First-principles data

* Ag$_2$Zn$_8$Ga (space group No. 12): GGA-PBEsol (remark: without LO-TO splitting) top zone-centre optical mode 197 cm⁻¹
* WIr$_5$Al$_4$ (space group No. 123): PET-OMat-S (machine-learned potential) (remark: without LO-TO splitting) top zone-centre optical mode 432 cm⁻¹
* RhCo3 (space group P63/mmc): r2SCAN meta-GGA (remark: without LO-TO splitting) top zone-centre optical mode 274 cm⁻¹
* LaNi$_2$GeN (space group No. 63): GGA-PBEsol (remark: without LO-TO splitting) top zone-centre optical mode 573 cm⁻¹
* Cs$_2$RuO$_2$Cl$_4$ (space group No. 139): SevenNet-0 (machine-learned potential) (remark: without LO-TO splitting) top zone-centre optical mode 829 cm⁻¹
* MnFeAl$_2$ (space group No. 63): GGA-PBEsol (remark: without LO-TO splitting) top zone-centre optical mode 397 cm⁻¹
* ordered In$_{0.8}$Ga$_{0.2}$P (space group No. 119): GGA-PBEsol (remark: without LO-TO splitting) top zone-centre optical mode 342 cm⁻¹
* TiRu$_4$Ge$_3$ (space group No. 139): MACE-MPA-0 (machine-learned potential) (remark: without LO-TO splitting) top zone-centre optical mode 287 cm⁻¹
* Ti$_2$FePt (space group No. 123): GGA-PBEsol (remark: without LO-TO splitting) top zone-centre optical mode 330 cm⁻¹
* Ag8Ge (space group I4/mmm): PET-OMat-S (machine-learned potential) (remark: without LO-TO splitting) top zone-centre optical mode 136 cm⁻¹
* RbCuTe$_3$ (space group No. 15): PET-OMAD-S (machine-learned potential) (remark: doubtful: it relaxed to a cell whose proportions differ from the given one's by over 8%; without LO-TO splitting) top zone-centre optical mode 181 cm⁻¹
* GaTaO$_4$ (space group No. 109): MACE-MPA-0 (machine-learned potential) (remark: without LO-TO splitting) top zone-centre optical mode 821 cm⁻¹
* Ca3Mg2Ga4 (space group C2/m): GGA-PBEsol (remark: without LO-TO splitting) top zone-centre optical mode 269 cm⁻¹
* Ti$_5$In$_2$Bi (space group No. 139): PET-OMat-S (machine-learned potential) (remark: without LO-TO splitting) top zone-centre optical mode 233 cm⁻¹
* KAsSeO6 (space group P312): SevenNet-0 (machine-learned potential) (remark: without LO-TO splitting) top zone-centre optical mode 693 cm⁻¹
* TaW$_2$Mo (space group No. 71): EAM (force field) (remark: without LO-TO splitting) top zone-centre optical mode 239 cm⁻¹
* PdNi$_4$ (space group No. 12): PET-OMat-S (machine-learned potential) (remark: without LO-TO splitting) top zone-centre optical mode 261 cm⁻¹
* La$_2$YNi (space group No. 99): PET-OMat-S (machine-learned potential) (remark: without LO-TO splitting) top zone-centre optical mode 134 cm⁻¹
* CaYCuTe$_3$ (space group No. 11): PET-OMAD-S+D3(BJ) (machine-learned potential) (remark: without LO-TO splitting) top zone-centre optical mode 203 cm⁻¹
* Pd$_4$Cu$_3$Ga$_2$ (space group No. 164): PET-OMat-S (machine-learned potential) (remark: without LO-TO splitting) top zone-centre optical mode 209 cm⁻¹
* Ba$_2$SrGa (space group No. 123): PET-OMAD-S (machine-learned potential) (remark: without LO-TO splitting) top zone-centre optical mode 108 cm⁻¹
* Rb2K2CdP2 (space group R-3m): MACE-MPA-0 (machine-learned potential) (remark: without LO-TO splitting) top zone-centre optical mode 358 cm⁻¹
* Cu$_2$HgGeSTe$_3$ (space group No. 8): PET-MAD-S 1.6 (machine-learned potential) (remark: without LO-TO splitting) top zone-centre optical mode 308 cm⁻¹
* MgMnBi$_2$S$_4$Br$_2$ (space group No. 12): PET-OMat-S (machine-learned potential) (remark: not the ground state; without LO-TO splitting) top zone-centre optical mode 299 cm⁻¹
* NiAu$_2$CuSn$_2$ (space group No. 71): GGA-PBEsol (remark: without LO-TO splitting) top zone-centre optical mode 193 cm⁻¹
* Ge5SSe3Te (space group R3m): GGA-PBEsol (remark: without LO-TO splitting) top zone-centre optical mode 234 cm⁻¹
* Au4ZnGe (space group Fddd): GGA-PBEsol (remark: without LO-TO splitting) top zone-centre optical mode 187 cm⁻¹
* Ti$_4$Pd$_4$Au$_3$ (space group No. 139): PET-OMat-S (machine-learned potential) (remark: without LO-TO splitting) top zone-centre optical mode 243 cm⁻¹
* Fe2NiAs (space group I4/mmm): GGA-PBEsol (remark: without LO-TO splitting) top zone-centre optical mode 282 cm⁻¹
* ZrZn$_2$Sb (space group No. 119): PET-MAD-S 1.6 (machine-learned potential) (remark: without LO-TO splitting) top zone-centre optical mode 206 cm⁻¹
* NiCu$_2$Al (space group No. 119): MACE-MPA-0 (machine-learned potential) (remark: without LO-TO splitting) top zone-centre optical mode 292 cm⁻¹
* TlMnVCl$_6$ (space group No. 149): GGA-PBEsol (remark: without LO-TO splitting) top zone-centre optical mode 306 cm⁻¹